Calculated properties

[the study of a defect in DD-RSH-CAM (with r2SCAN+rVV10's lattice and size correction)] 2H β-GaSe, P interstitial: DD-RSH-CAM donor ionization energy = 1.77 eV, EA − E_VBM of the defect (DD-RSH-CAM) = 0.89 eV, depth of the deepest CTL from the closest band edge (DD-RSH-CAM functional) = 0.89 eV